With HSE06 on r²SCAN geometries, we obtain for an In atom (bonded to 6 O at 2.06 to 2.36 Å) in amorphous InGaZnO4 of low density (5.53 g/cm³) (defect-free, quenched sample 8) (remark: such values missed their lab check, which had only other elements; a learned potential made the glass) a ¹¹⁵In nuclear quadrupole coupling constant (C_Q) of 228 MHz.